First-principles data

PET-OMAD-S (machine-learned potential) predicts that TiHf2C2 [R-3m] has a bulk modulus B0 of 160 GPa. HSE06 hybrid DFT gives MnCo2Sn [Fm-3m] (+2.25% shear strain between [110] and [001]) (remark: doubtful) an energy difference ΔE with respect to the unstrained lattice of 2.151 meV per atom and a shear stress of 2.076 GPa.